Simulation summary

NiTe in P63/mmc, on the lattice of PdTe
functional: PBEsol
average distance from each atom to its closest neighbor: 2.781 angstrom
avg. NN distance at the Ni site (8 neighbors): 2.787 angstrom

A15 Nb3Ga in Pm-3n, lattice parameters set to Nb3Sb values
functional: r2SCAN
average distance from each atom to its closest neighbor: 2.718 angstrom
avg. NN distance at the Ga site (12 neighbors): 2.952 angstrom

D022-TiGa3 in I4/mmm, on the lattice of TiAl3
functional: PBEsol
average distance from each atom to its closest neighbor: 2.698 angstrom
avg. NN distance at the Ga site (12 neighbors): 2.810 angstrom

zinc-blende InP in F-43m, uniaxially strained by +1.5% along [001], zero transverse strain
functional: PBEsol
average distance from each atom to its closest neighbor: 2.558 angstrom
shortest bond length from In to its first coordination sphere: 2.558 angstrom
distance from In to its farthest first-shell neighbor: 2.558 angstrom

TaTi2C3 in P-3m1, lattice parameters set to ZrTi2C3 values
functional: PBEsol
average distance from each atom to its closest neighbor: 2.209 angstrom
avg. NN distance at the Ta site (6 neighbors): 2.224 angstrom

RuCoSi2 in P4/mmm, lattice parameters set to RuCoAl2 values
functional: PBEsol
average distance from each atom to its closest neighbor: 2.496 angstrom
avg. NN distance at the Si site (14 neighbors): 2.686 angstrom

fluorite CdF2 in Fm-3m, uniaxially strained by -3% along [001], zero transverse strain
functional: PBEsol
average distance from each atom to its closest neighbor: 2.305 angstrom
shortest bond length from F to its first coordination sphere: 2.305 angstrom
distance from F to its farthest first-shell neighbor: 2.305 angstrom

B3N2As in I-4m2, uniaxially strained by -3% along [100], zero transverse strain
functional: PBEsol
average distance from each atom to its closest neighbor: 1.670 angstrom
shortest bond length from As to its first coordination sphere: 1.936 angstrom
distance from As to its farthest first-shell neighbor: 1.952 angstrom

B3 ZnO, uniaxially strained by +2.4% along [110], zero transverse strain
functional: PBEsol
average distance from each atom to its closest neighbor: 1.985 angstrom
shortest bond length from Zn to its first coordination sphere: 1.985 angstrom
distance from Zn to its farthest first-shell neighbor: 1.988 angstrom

In in I4/mmm, under biaxial strain of +1.5% in the (001) plane, other dimensions fixed
functional: PBEsol
average distance from each atom to its closest neighbor: 3.304 angstrom

Ta2GeSi3 in P4mm, on the lattice of W2GeSi3
functional: PBEsol
average distance from each atom to its closest neighbor: 2.605 angstrom
avg. NN distance at the Ta site (10 neighbors): 2.638 angstrom

TaNbN2 in P4/mmm, on the lattice of TaNbC2
functional: r2SCAN
average distance from each atom to its closest neighbor: 2.229 angstrom
avg. NN distance at the N site (6 neighbors): 2.236 angstrom

MgGeN2 in R3m, +1.5% biaxial strain in the (0001) plane, other dimensions held
functional: PBEsol
average distance from each atom to its closest neighbor: 1.890 angstrom

rock-salt SrS, uniaxially strained by +3.6% along [111], zero transverse strain
functional: PBEsol
average distance from each atom to its closest neighbor: 3.025 angstrom
shortest bond length from S to its first coordination sphere: 3.025 angstrom
distance from S to its farthest first-shell neighbor: 3.025 angstrom

Hf3MoN4 in P-6m2, on the lattice of Nb3MoN4
functional: PBEsol
average distance from each atom to its closest neighbor: 2.161 angstrom
avg. NN distance at the Hf site (6 neighbors): 2.200 angstrom

AlBAs2 in R3m, -2.25% biaxial strain in the (0001) plane, other dimensions held
functional: PBEsol
average distance from each atom to its closest neighbor: 2.156 angstrom
shortest bond length from B to its first coordination sphere: 2.060 angstrom
distance from B to its farthest first-shell neighbor: 2.173 angstrom